Computed values

When the ordered Mg0.25Zn0.75S (210) surface (space group P-43m) (outermost layer half a layer of Zn, subsurface half a layer of S, Zn (out of MgZn) and 2 S, from the bulk band edges) is calculated with HSE06, the ionization energy is 6.60 eV.